## ScHfN2 (P63/mmc)
DFT-r2SCAN results
imaginary part of the interband dielectric function at 3 eV: 2.6
imaginary part of the interband dielectric function at 5 eV: 6.9

## La2In5Ga (Amm2)
DFT-r2SCAN results
imaginary part of the interband dielectric function at 0.5 eV: 49
imaginary part of the interband dielectric function at 0.75 eV: 46
imaginary part of the interband dielectric function at 1 eV: 57
imaginary part of the interband dielectric function at 1.25 eV: 53
imaginary part of the interband dielectric function at 1.5 eV: 47
imaginary part of the interband dielectric function at 2 eV: 24

## La5Zn (P4/mmm)
DFT-r2SCAN results
imaginary part of the interband dielectric function at 0.5 eV: 67
imaginary part of the interband dielectric function at 0.75 eV: 44
imaginary part of the interband dielectric function at 1 eV: 43
imaginary part of the interband dielectric function at 1.25 eV: 40
imaginary part of the interband dielectric function at 1.5 eV: 34
imaginary part of the interband dielectric function at 2 eV: 22

## La3Rh2Sn7 (Cmmm)
DFT-r2SCAN results
imaginary part of the interband dielectric function at 3 eV: 15
imaginary part of the interband dielectric function at 5 eV: 8.8

## BaCuAs2 (Fmm2)
DFT-r2SCAN results
imaginary part of the interband dielectric function at 3 eV: 9.5
imaginary part of the interband dielectric function at 5 eV: 7.5

## Ca3Rh3Zn (Cmcm)
DFT-r2SCAN results
imaginary part of the interband dielectric function at 3 eV: 11
imaginary part of the interband dielectric function at 5 eV: 4.2

## Ba2Au4Zn3Ge (P-4m2)
DFT-r2SCAN results
imaginary part of the interband dielectric function at 0.5 eV: 75
imaginary part of the interband dielectric function at 0.75 eV: 53
imaginary part of the interband dielectric function at 1 eV: 42
imaginary part of the interband dielectric function at 1.25 eV: 37
imaginary part of the interband dielectric function at 1.5 eV: 28
imaginary part of the interband dielectric function at 2 eV: 20

## CaScZn2 (P4/mmm)
DFT-r2SCAN results
imaginary part of the interband dielectric function at 0.5 eV: 37
imaginary part of the interband dielectric function at 0.75 eV: 25
imaginary part of the interband dielectric function at 1 eV: 16
imaginary part of the interband dielectric function at 1.25 eV: 7.4
imaginary part of the interband dielectric function at 1.5 eV: 8.5
imaginary part of the interband dielectric function at 2 eV: 11

## Y4Pd2Zn5 (P2/m)
DFT-r2SCAN results
imaginary part of the interband dielectric function at 3 eV: 7.9
imaginary part of the interband dielectric function at 5 eV: 6.2

## Ni3Rh2 (R-3m)
DFT-r2SCAN results
imaginary part of the interband dielectric function at 3 eV: 12
imaginary part of the interband dielectric function at 5 eV: 4.9

## La2Ni4CuAs3 (P-4m2)
DFT-r2SCAN results
imaginary part of the interband dielectric function at 0.5 eV: 67
imaginary part of the interband dielectric function at 0.75 eV: 31
imaginary part of the interband dielectric function at 1 eV: 22
imaginary part of the interband dielectric function at 1.25 eV: 21
imaginary part of the interband dielectric function at 1.5 eV: 20
imaginary part of the interband dielectric function at 2 eV: 15

## Y2Ni3AlGe4 (P-4m2)
DFT-r2SCAN results
imaginary part of the interband dielectric function at 3 eV: 14
imaginary part of the interband dielectric function at 5 eV: 13

## ordered SrMg0.5Zn0.5Pd (Ibam)
DFT-r2SCAN results
imaginary part of the interband dielectric function at 0.5 eV: 69
imaginary part of the interband dielectric function at 0.75 eV: 37
imaginary part of the interband dielectric function at 1 eV: 34
imaginary part of the interband dielectric function at 1.25 eV: 34
imaginary part of the interband dielectric function at 1.5 eV: 23
imaginary part of the interband dielectric function at 2 eV: 9.4

## ZrIrAl5 (P4/mmm)
DFT-r2SCAN results
imaginary part of the interband dielectric function at 0.5 eV: 18
imaginary part of the interband dielectric function at 0.75 eV: 24
imaginary part of the interband dielectric function at 1 eV: 19
imaginary part of the interband dielectric function at 1.25 eV: 19
imaginary part of the interband dielectric function at 1.5 eV: 16
imaginary part of the interband dielectric function at 2 eV: 17

## NdRh2Si2 (I4/mmm)
DFT-r2SCAN results
imaginary part of the interband dielectric function at 0.5 eV: 45
imaginary part of the interband dielectric function at 0.75 eV: 41
imaginary part of the interband dielectric function at 1 eV: 32
imaginary part of the interband dielectric function at 1.25 eV: 24
imaginary part of the interband dielectric function at 1.5 eV: 21
imaginary part of the interband dielectric function at 2 eV: 15

## Pd4Bi (Imma)
DFT-r2SCAN results
imaginary part of the interband dielectric function at 3 eV: 13
imaginary part of the interband dielectric function at 5 eV: 5.9

## Sr2Zn3Ga (Cm)
DFT-r2SCAN results
imaginary part of the interband dielectric function at 0.5 eV: 56
imaginary part of the interband dielectric function at 0.75 eV: 49
imaginary part of the interband dielectric function at 1 eV: 40
imaginary part of the interband dielectric function at 1.25 eV: 24
imaginary part of the interband dielectric function at 1.5 eV: 22
imaginary part of the interband dielectric function at 2 eV: 22

## Ti2VRh (P4/mmm)
DFT-r2SCAN results
imaginary part of the interband dielectric function at 0.5 eV: 73
imaginary part of the interband dielectric function at 0.75 eV: 53
imaginary part of the interband dielectric function at 1 eV: 47
imaginary part of the interband dielectric function at 1.25 eV: 41
imaginary part of the interband dielectric function at 1.5 eV: 32
imaginary part of the interband dielectric function at 2 eV: 22

## IrPd2Zn3Ga3 (P-62m)
DFT-r2SCAN results
imaginary part of the interband dielectric function at 0.5 eV: 87
imaginary part of the interband dielectric function at 0.75 eV: 67
imaginary part of the interband dielectric function at 1 eV: 33
imaginary part of the interband dielectric function at 1.25 eV: 32
imaginary part of the interband dielectric function at 1.5 eV: 28
imaginary part of the interband dielectric function at 2 eV: 19

## TaRu2Pd (P4/mmm)
DFT-r2SCAN results
imaginary part of the interband dielectric function at 0.5 eV: 59
imaginary part of the interband dielectric function at 0.75 eV: 39
imaginary part of the interband dielectric function at 1 eV: 37
imaginary part of the interband dielectric function at 1.25 eV: 27
imaginary part of the interband dielectric function at 1.5 eV: 29
imaginary part of the interband dielectric function at 2 eV: 40

## Sr2Pd3Bi2 (C2/m)
r2SCAN+rVV10 results
imaginary part of the interband dielectric function at 0.5 eV: 38
imaginary part of the interband dielectric function at 0.75 eV: 29
imaginary part of the interband dielectric function at 1 eV: 26
imaginary part of the interband dielectric function at 1.25 eV: 20
imaginary part of the interband dielectric function at 1.5 eV: 16
imaginary part of the interband dielectric function at 2 eV: 13

## BaSr2Mg2 (P4/mbm)
DFT-r2SCAN results
imaginary part of the interband dielectric function at 3 eV: 5.9
imaginary part of the interband dielectric function at 5 eV: 1.8

## SrPd2Sb2 (P21/m)
DFT-r2SCAN results
imaginary part of the interband dielectric function at 0.5 eV: 87
imaginary part of the interband dielectric function at 0.75 eV: 44
imaginary part of the interband dielectric function at 1 eV: 31
imaginary part of the interband dielectric function at 1.25 eV: 21
imaginary part of the interband dielectric function at 1.5 eV: 13
imaginary part of the interband dielectric function at 2 eV: 7.4

## ordered Y2PSe0.5S0.5 (P2/m)
DFT-r2SCAN results
imaginary part of the interband dielectric function at 3 eV: 5.0
imaginary part of the interband dielectric function at 5 eV: 7.5